Computed values

Task: estimate the PBEsol result for a suspended 1.74 nm diameter [110]-oriented nanowire of cubic cobalt aluminide in Pm$\bar{3}$m, no. 221 (wire stoichiometry Al$_{42}$Co$_{42}$, 84 atoms in the 1D unit cell, temperature 300 K, axial current flow) (remark: not checked against measurements).
Answer: ballistic conductance 8.79 G₀, ballistic conductance per unit cross-sectional area 0.288 ×10¹⁵ S/m², ballistic conductance per unit area normalised by its bulk value 0.660, relative conductivity σ/σ$_{bulk}$ (constant-τ approximation, same τ for both) 0.214 and percentage of ballistic conductance carried by majority-spin electrons 51 %

Task: estimate the PBEsol on rescaled r²SCAN geometries result for a suspended 1.05 nm diameter [010]-oriented nanowire of orthorhombic iridium monosilicide in Pnma, no. 62 (wire stoichiometry Ir$_{10}$Si$_{10}$, 20 atoms in the 1D unit cell, temperature 300 K, axial current flow) (remark: not checked against measurements; functionals differ widely on its moments; its moments gain little, and may vanish with more k-points).
Answer: ballistic conductance 5.47 G₀, ballistic conductance per unit cross-sectional area 0.490 ×10¹⁵ S/m², ballistic conductance per unit area normalised by its bulk value 0.707 and relative conductivity σ/σ$_{bulk}$ (constant-τ approximation, same τ for both) 0.308

Q: What does PBEsol on rescaled r²SCAN geometries give for a free-standing 0.65 nm diameter [111] nanowire of TaN in Fm-3m (24 atoms per repeat, as Ta12N12, 300 K, current along the wire) (remark: not checked against measurements; partly reconstructed from the ideal cut; functionals differ widely on its moments)?
A: The conductance in the ballistic limit (Fermi energy shifted by -0.2 eV) is 0.802 G₀, the conductance in the ballistic limit (Fermi energy shifted by -0.1 eV) is 0.535 G₀, the conductance in the ballistic limit (Fermi energy shifted by +0.1 eV) is 0.520 G₀ and the conductance in the ballistic limit (Fermi energy shifted by +0.2 eV) is 1.04 G₀.

Task: estimate the PBEsol + non-self-consistent spin-orbit coupling on rescaled r²SCAN geometries result for a free-standing 1.35 nm diameter [2-1-10] nanowire of Al3Ir in P63/mmc (40 atoms per repeat, as Al30Ir10, 300 K, current along the wire) (remark: not checked against measurements).
Answer: conductance in the ballistic limit (Fermi energy shifted by -0.2 eV) 8.71 G₀, conductance in the ballistic limit (Fermi energy shifted by -0.1 eV) 8.21 G₀, conductance in the ballistic limit (Fermi energy shifted by +0.1 eV) 6.93 G₀ and conductance in the ballistic limit (Fermi energy shifted by +0.2 eV) 7.37 G₀

Q: What does PBEsol + non-self-consistent spin-orbit coupling on rescaled r²SCAN geometries give for a suspended 0.48 nm diameter [0001]-oriented nanowire of hexagonal niobium disilicide in P6$_{2}$22, no. 180 (wire stoichiometry Nb$_{3}$Si$_{5}$, 8 atoms in the 1D unit cell, temperature 300 K, axial current flow) (remark: not checked against measurements; partly reconstructed from the ideal cut; very sensitive to the Fermi level)?
A: The ballistic conductance is 1.03 G₀, the ballistic conductance per unit cross-sectional area is 0.450 ×10¹⁵ S/m², the ballistic conductance per unit area normalised by its bulk value is 1.28 and the relative conductivity σ/σ$_{bulk}$ (constant-τ approximation, same τ for both) is 0.788.

Q: What does r2SCAN give for a suspended 0.82 nm diameter [0001]-oriented nanowire of trigonal Pd$_{2}$Al$_{3}$ in P$\bar{3}$m1, no. 164 (wire stoichiometry Al$_{10}$Pd$_{7}$, 17 atoms in the 1D unit cell, temperature 300 K, axial current flow) (remark: not checked against measurements)?
A: The conductance in the ballistic limit (Fermi energy shifted by -0.2 eV) is 4.83 G₀, the conductance in the ballistic limit (Fermi energy shifted by -0.1 eV) is 2.68 G₀, the conductance in the ballistic limit (Fermi energy shifted by +0.1 eV) is 5.97 G₀ and the conductance in the ballistic limit (Fermi energy shifted by +0.2 eV) is 6.78 G₀.

Task: estimate the RPBE on rescaled r²SCAN geometries result for a suspended 0.46 nm diameter [100]-oriented nanowire of cubic niobium in Im$\bar{3}$m, no. 229 (periodic cell of 3 atoms, current parallel to the wire, at 300 K) (remark: not checked against measurements; functionals differ widely on its moments).
Answer: ballistic conductance 3.67 G₀, ballistic conductance per unit cross-sectional area 1.70 ×10¹⁵ S/m², ballistic conductance per unit area normalised by its bulk value 0.898 and relative conductivity σ/σ$_{bulk}$ (constant-τ approximation, same τ for both) 0.844

Task: estimate the RPBE on rescaled r²SCAN geometries result for a suspended 0.76 nm diameter [100]-oriented nanowire of orthorhombic Cu$_{3}$Al in Pmmn, no. 59 (a shorter than b, 16 atoms per repeat, as Al$_{4}$Cu$_{12}$, 300 K, current along the wire) (remark: not checked against measurements).
Answer: ballistic conductance 5.22 G₀, ballistic conductance per unit cross-sectional area 0.841 ×10¹⁵ S/m², ballistic conductance per unit area normalised by its bulk value 0.830 and relative conductivity σ/σ$_{bulk}$ (constant-τ approximation, same τ for both) 0.746

Q: What does PBEsol + non-self-consistent spin-orbit coupling on rescaled r²SCAN geometries give for a suspended 0.65 nm diameter [0001]-oriented nanowire of trigonal ditantalum nitride in P$\bar{3}$m1, no. 164 (wire stoichiometry Ta$_{8}$N$_{4}$, 12 atoms in the 1D unit cell, temperature 300 K, axial current flow) (remark: not checked against measurements; run without spin, though it may be magnetic)?
A: The conductance in the ballistic limit (Fermi energy shifted by -0.2 eV) is 1.24 G₀, the conductance in the ballistic limit (Fermi energy shifted by -0.1 eV) is 1.02 G₀, the conductance in the ballistic limit (Fermi energy shifted by +0.1 eV) is 1.31 G₀ and the conductance in the ballistic limit (Fermi energy shifted by +0.2 eV) is 2.01 G₀.

Q: What does r2SCAN give for a suspended 0.47 nm diameter [100]-oriented nanowire of cubic platinum dialuminide in Fm$\bar{3}$m, no. 225 (wire stoichiometry Al$_{4}$Pt$_{2}$, 6 atoms in the 1D unit cell, temperature 300 K, axial current flow) (remark: not checked against measurements)?
A: The ballistic conductance is 1.96 G₀, the ballistic conductance per unit cross-sectional area is 0.874 ×10¹⁵ S/m², the ballistic conductance per unit area normalised by its bulk value is 0.948 and the relative conductivity σ/σ$_{bulk}$ (constant-τ approximation, same τ for both) is 0.575.

Task: estimate the PBEsol on rescaled r²SCAN geometries result for a suspended 0.57 nm diameter [110]-oriented nanowire of cubic purple plague in Fm$\bar{3}$m, no. 225 (wire stoichiometry Al$_{4}$Au$_{2}$, 6 atoms in the 1D unit cell, temperature 300 K, axial current flow) (remark: not checked against measurements; partly reconstructed from the ideal cut; very sensitive to the Fermi level; run without spin, though it may be magnetic).
Answer: ballistic conductance 1.22 G₀, ballistic conductance per unit cross-sectional area 0.370 ×10¹⁵ S/m², ballistic conductance per unit area normalised by its bulk value 0.516 and relative conductivity σ/σ$_{bulk}$ (constant-τ approximation, same τ for both) 0.223

Q: What does r2SCAN give for a suspended 0.63 nm diameter [110]-oriented nanowire of tetragonal Ru$_{2}$Al$_{3}$ in I4/mmm, no. 139 (wire stoichiometry Al$_{6}$Ru$_{4}$, 10 atoms in the 1D unit cell, temperature 300 K, axial current flow) (remark: not checked against measurements; magnetic here, unlike the bulk, perhaps spuriously)?
A: The ballistic conductance is 2.88 G₀, the ballistic conductance per unit cross-sectional area is 0.720 ×10¹⁵ S/m², the ballistic conductance per unit area normalised by its bulk value is 1.40, the relative conductivity σ/σ$_{bulk}$ (constant-τ approximation, same τ for both) is 1.26 and the percentage of ballistic conductance carried by majority-spin electrons is 38 %.

Task: estimate the PBEsol + non-self-consistent spin-orbit coupling on rescaled r²SCAN geometries result for a free-standing 0.48 nm diameter [110] nanowire of Mo2N in I41/amd (9 atoms per repeat, as Mo6N3, 300 K, current along the wire) (remark: not checked against measurements; partly reconstructed from the ideal cut; functionals differ widely on its moments).
Answer: ballistic conductance 1.01 G₀, ballistic conductance per unit cross-sectional area 0.442 ×10¹⁵ S/m², ballistic conductance per unit area normalised by its bulk value 0.481 and relative conductivity σ/σ$_{bulk}$ (constant-τ approximation, same τ for both) 0.340